DFT results

r²SCAN+rVV10 predicts that SrMgTe₂ [Pnma] has a theoretical min. direct gap of 2.40 eV and a theoretical E_g (with SOC) of 2.26 eV.